DFT results

DFT-LDA gives the Liᵢ⁰ defect in SnLiS₂ (space group R-3m) (28-atom supercell) (remark: doubtful: the cells may differ in a second way, such as a distortion that only some of them made, so their differences needn't come from the stated change) an average DOS within approximately ±0.4 eV of the Fermi level of 0.190 states/eV per atom.